Computed values

Compound; Symmetry; Functional; Result
magnesium pyroborate; P1, triclinic; HSE06; "calculated smallest direct gap 6.91 eV; calculated fundamental gap including spin–orbit effects 6.52 eV"
AlPt₆Zn; P4/mmm, tetragonal; r2SCAN; ρλ along the worst axis 8.90 ×10⁻¹⁶ Ω m²